Q: What does rVV10 give for Ge2Al2Se5 [P-3m1] (remark: doubtful)?
A: The density of states within about 0.2 eV of the Fermi level is 0.029 states/eV per atom.

Task: estimate the PBE+D3 result for a film, in (10-10) orientation, of AuCuSn2 (about 8 Å thick, with In for the outermost Sn).
Answer: density of states within about 0.2 eV of the Fermi level 0.363 states/eV per atom

Task: estimate the GGA-PBE result for the (11-20) facet of L11 PtCu [R-3m] (5.5 Å film) (remark: doubtful).
Answer: density of states within about 0.2 eV of the Fermi level 0.726 states/eV per atom

Task: estimate the GGA-PBEsol result for the (110) facet of fluorite-type PtGa2 [Fm-3m] (4.2 Å film).
Answer: density of states within about 0.2 eV of the Fermi level 0.523 states/eV per atom

Task: estimate the vdW-DF-cx result for the (10-10) surface of VMoC2 [R-3m] (3.5 Å film).
Answer: density of states within about 0.2 eV of the Fermi level 0.746 states/eV per atom

Q: What does GGA-PBEsol give for the (010) facet of NbSb2 (niobium diantimonide) [C2/m] (3.6 Å film)?
A: The density of states within about 0.2 eV of the Fermi level is 0.702 states/eV per atom.

Q: What does GGA-PBEsol give for the (010) facet of Ag2CuSn [Pm] (6.9 Å film) (remark: doubtful)?
A: The density of states within about 0.2 eV of the Fermi level is 0.329 states/eV per atom.

Task: estimate the LDA result for the (10-10) facet of Zr3CN2 [P-3m1] (5.6 Å film).
Answer: density of states within about 0.2 eV of the Fermi level 0.513 states/eV per atom

Q: What does GGA-PBEsol give for the (100) facet of TiAl (titanium aluminide) [P4/nmm] (9.8 Å film)?
A: The density of states within about 0.2 eV of the Fermi level is 0.949 states/eV per atom.

Q: What does GGA-PBE give for the (10-10) surface of NiCu2Al3 [P-3m1] (7.1 Å film)?
A: The density of states within about 0.2 eV of the Fermi level is 0.363 states/eV per atom.

Q: What does r²SCAN give for a 2D form of WTe2 (tungsten ditelluride) [Pmn2_1] (1 layer)?
A: The density of states within about 0.2 eV of the Fermi level is 0.147 states/eV per atom.

Task: estimate the BLYP result for delta′-NbN [P63/mmc].
Answer: density of states within about 0.2 eV of the Fermi level 0.208 states/eV per atom and mean Fermi velocity 4.477 10⁵ m/s

Task: estimate the GGA-PBE result for a film, in (100) orientation, of Pd2Au3 (about 8 Å thick ({211} on the underlying cubic axes), with Pt for the outermost Pd) (remark: doubtful).
Answer: density of states within about 0.2 eV of the Fermi level 0.711 states/eV per atom

Task: estimate the r²SCAN result for the (010) facet of PtPdSi [C2/m] (3.9 Å film).
Answer: density of states within about 0.2 eV of the Fermi level 0.461 states/eV per atom

Task: estimate the r²SCAN result for the (001) surface of rock-salt InP [Fm-3m] (16.4 Å film).
Answer: density of states within about 0.2 eV of the Fermi level 0.522 states/eV per atom

Q: What does r²SCAN+rVV10 give for the (001) facet of aurostibite (gold diantimonide) (13.3 Å film)?
A: The density of states within about 0.2 eV of the Fermi level is 0.355 states/eV per atom.